Simulation summary

| Crystal | Symmetry | Theory | Static k value | lab value |
|---|---|---|---|---|
| LiBiPd₂O₄ | P4/nmm | r2SCAN meta-GGA | 14.7 | - |
| Sr₃PdGa₁₀O₂₀ | C2/m | r2SCAN meta-GGA | 14.3 | - |
| NiRhTaO6 | P42nm | r²SCAN+U and HSE06 | 46.5 | - |
| BaLa4Si3O13 | P63 | r2SCAN meta-GGA | 20.3 | - |
| BaSe3 | P-421m | r²SCAN and r²SCAN+rVV10 | 13.3 | - |
| SrNbF7 | P21/m | r2SCAN meta-GGA | 8.8 | - |
| HgCd₃Se₄ | Pmn2₁ | r²SCAN and r²SCAN+rVV10 | 12.0 | - |
| orthorhombic Tb₂TiO₅ | - | r2SCAN meta-GGA | 14.8 | - |
| K₃Ge(OH)S₃·H₂O | P1̄ | r2SCAN meta-GGA | 8.4 | - |
| TiAuGa | F-43m | r2SCAN meta-GGA | 26.0 | - |
| CdAsP | I212121 | r2SCAN meta-GGA | 15.6 | - |
| C₁₂H₁₂N₁₀O₁₀S₂Zn | P1̄ | r²SCAN and r²SCAN+rVV10 | 4.0 | - |
| Gd₂MgIrO₆ | P2₁/c | PBEsol+U | 20.7 | - |
| Ag2PdF5 | Immm | r²SCAN and HSE06 | 8.6 | - |
| AgWSbO6 | P-31c | r2SCAN meta-GGA | 19.6 | - |
| Cs₃CdI₅ | Pnma | r²SCAN and r²SCAN+rVV10 | 6.4 | - |
| yellow-phase RbSnI₃ | - | r²SCAN and r²SCAN+rVV10 | 19.5 | - |
| cubic Na₃Sb | - | r²SCAN and r²SCAN+rVV10 | 20.2 | - |
| YCl3 | C2/m | r²SCAN and r²SCAN+rVV10 | 5.4 | - |
| CsSbO₂ | C2/c | r2SCAN meta-GGA | 9.3 | - |
| Na₂BeSiO₄ | P2₁/c | r2SCAN meta-GGA | 6.5 | - |
| Sr₂Ag(PO₄)₂ | C2/m | r²SCAN and HSE06 | 7.5 | - |
| BaLa2BeO5 | P21/c | r2SCAN meta-GGA | 22.0 | - |
| γ′-V₂O₅ | - | r2SCAN meta-GGA | 20.9 | V2O5 (Pmmn): static permittivity 13.84 |